DFT results

At the r²SCAN level, zinc at the Σ5 (310)[001] symmetric tilt grain boundary in bcc tungsten (solute on the W site 1.2 Å away from the interface plane, boundary area of 0.79 nm² per solute atom) (remark: this method missed its lab check) shows a dopant or impurity segregation energy, bulk W substitutional site as zero (negative if trapped) of -0.61 eV.